* Ru(0001) (clean) vs. a-SiO2 (4.1 OH nm⁻²), initial uptake of tetrakis(dimethylamido)titanium after the inhibitor bis(dimethylamino)dimethylsilane (100 Pa; a layer with a one-molecule gap in each cell wherever it stays), partial pressure of the precursor: 10 Pa: transition-state theory on r2SCAN+rVV10 (no better than guessing on published processes) (remark: this method missed its lab check on sticking probabilities; first steps on ideal surfaces, not a film's selectivity; one patch of a glass that a learned potential made; the slab has a lower form; this approach missed its lab check on selectivity; uptake on Ru(0001) may be too high; uptake on SiO2 may be too high) decadic logarithm of the uptake rate ratio r(Ru(0001))/r(SiO2) at 150 °C -2.0, decadic logarithm of the uptake rate ratio r(Ru(0001))/r(SiO2) at 250 °C -2.7, decadic logarithm of the uptake rate ratio r(Ru(0001))/r(SiO2) at 350 °C -2.8